Simulation summary

With DSH, we obtain for FeCuC5N6O (I4mm) (+2.4% biaxial strain in the (001) plane, other dimensions held) a calculated band gap of 6.49 eV.